Crystal; Space group; Functional; Remark; E_f [eV/atom]
YScCu; I4mm; OFR2; doubtful: it includes the strain energy of another functional's geometry; -0.12
MgBeZn2Te4; P3m1; r²SCAN+SOC; doubtful: it includes the strain energy of another functional's geometry; -0.60
Mg4In3; P63/m; PET-MAD-S 1.6 (machine-learned potential); -; -0.10
MgCdSe2; I-42d; MACE-MPA-0 (machine-learned potential); -; -0.94
MnFeCoPt; P4mm; optB88-vdW; doubtful: it includes the strain energy of another functional's geometry; 0.01
CoCu7; P21/m; PBEsol; -; 0.07
Hf3Si; Pm-3m; PBEsol; -; -0.34
Pb12S10TeSe; C2/m; PBEsol; -; -0.51
Co4Zn; I4/m; r²SCAN; -; 0.02
NbCo2Ni2Ag; Imm2; HSE06; doubtful: it includes the strain energy of another functional's geometry; 0.04
Sr2Pd3CuZn4; P-4m2; PBEsol; -; -0.42
Sr2IrCd2; C2/m; r²SCAN; -; -0.30